Simulation summary

Q: What does PBEsol give for ordered Zr0.2Ti0.8Fe (P4/mmm)?
A: The formation enthalpy is -0.40 eV atom⁻¹.

Task: estimate the PBEsol result for a (100)-oriented surface of Au1 S4 V2 (Imm2) (7.8 Å thick film).
Answer: calculated E_gap 0.00 eV